According to HSE06, the (11-20) surface of CoNi2Cu (R-3m) (6.2 Å film) (remark: doubtful: the run may have ended in a false, metastable or unconverged electronic or spin state) has a net spin moment of 0.9 μ_B/atom.
At the optB86b-vdW level, Mg2B(100) surface (#12) (d_slab = 10.8 Å) (remark: doubtful: it includes the strain energy of another functional's geometry) shows a surface energy γ of 1.2 J/m².
At the v2-sregTM level, Zn3AuRh2Y3 (#157) shows a DOS within ~0.4 eV of E_F of 0.586 states/eV per atom.
According to SOGGA, the (10-10) surface of Ti3Ir2Ge3 (P-62m) (18.3 Å film) has a DOS within ~0.2 eV of E_F of 0.774 states/eV per atom.